DFT results

compound & symmetry & case & functional & total energy with respect to the R32 configuration with 71% unlike-atom pairs [meV per atom] \\
\hline
rhombohedral YGaO$_3$ & R-3, No. 148 & ordered, space group R-3, 71% unlike pairs & MACE-MPA-0 (machine-learned potential) & -36.06 \\